Simulation summary

Task: estimate the r²SCAN+rVV10//rev-vdW-DF2 result for H<sub>2</sub>O<sub>2</sub>* dissociation to 2 OH* on Rh(111) pre-covered with 6.0 Cl atoms/nm² (slab area 1.01 × 10⁻¹⁴ cm² per cell) (remark: the same calculation in rev-vdW-DF2 missed its lab check on clean surfaces' barriers; the saddle has no imaginary mode on a rigid slab; any barrier to entering the layer is left out; the saddle is mainly another motion than the bond's breaking; the slab's lower magnetic state isn't used).
Answer: apparent activation energy relative to the gas-phase reactant -0.75 eV

Task: estimate the RPBE//rev-vdW-DF2 result for the reaction MoO<sub>2</sub>(acac)2* → MoO(acac)2* + O* on Mo(110) precovered with 4.6 H per nm² (1.75 nm² cell, acac: acetylacetonate).
Answer: apparent activation energy relative to the gas-phase reactant -2.35 eV

Task: estimate the RPBE//rev-vdW-DF2 result for the elementary step (CH<sub>3</sub>)<sub>3</sub>CNH<sub>2</sub>(ad) → CH<sub>3</sub>C(CH<sub>2</sub>)(CH<sub>3</sub>)NH<sub>2</sub>(ad) + H(ad) on acac-modified Ir(111) (ligand density 3.1 nm⁻²) (1.61 nm² cell, acac: acetylacetonate) (remark: the layer has a lower arrangement that the search missed; the layer rearranges into a higher form than its reference, and a lower one may exist; the search may have missed a lower arrangement of the layer; any barrier to entering the layer is left out).
Answer: apparent activation energy relative to the gas-phase reactant 2.88 eV

Task: estimate the rev-vdW-DF2 result for WOCl<sub>4</sub>* → WCl<sub>4</sub>* + O* on I-precovered, Si-terminated tetragonal WSi<sub>2</sub>(112) (5.6 I/nm²) (slab area 1.24 × 10⁻¹⁴ cm² per cell) (remark: this method missed its lab check on clean surfaces' barriers; the layer has a lower arrangement that the search missed; the barrier may be too high, as the path starts above the reactants' lowest state; the surface itself rearranges; the layer rearranges into a higher form than its reference, and a lower one may exist; may include a further rebuilding of the surface).
Answer: apparent activation energy relative to the gas-phase reactant 0.59 eV

Q: What does r²SCAN+rVV10//rev-vdW-DF2 give for the reaction Ni(acac)2* → Ni(CH3C(O)CC(CH3)O)(acac)* + H* on Al/Ni-terminated NiAl(110) precovered with 1.8 CH3CH(CH2)CH3 per nm² (1.64 nm² cell, acac: acetylacetonate) (remark: the same calculation in rev-vdW-DF2 missed its lab check on clean surfaces' barriers; any barrier to entering the layer is left out)?
A: The apparent activation energy relative to the gas-phase reactant is -0.19 eV.

Q: What does RPBE//rev-vdW-DF2 give for the reaction SiH3N(CH3)2* → N(CH3)2* + SiH3* on Ni/Si-terminated NiSi(111) precovered with 1.9 (EtCp) per nm² (slab area 1.54 × 10⁻¹⁴ cm² per cell) (remark: any barrier to entering the layer is left out)?
A: The apparent activation energy relative to the gas-phase reactant is 0.82 eV.